r2SCAN with HSE06 band edges gives the point defect C_As in ordered Ga0.25Al0.75As in P-43m (in the growth that favours it most) an E_form (EF at midgap) of 1.23 eV.

r2SCAN with HSE06 band edges gives the point defect H_i in double perovskite La2ZnPtO6 (in the growth that favours it most) an E_form (EF at midgap) of 1.35 eV.